Simulation summary

With r²SCAN with the gap of HSE06, with independent particles, we obtain for GaTiTaO6 (P42nm) a film k at 532 nm of 0.00 and an optical constant n of the film at a wavelength of 532 nm of 2.30.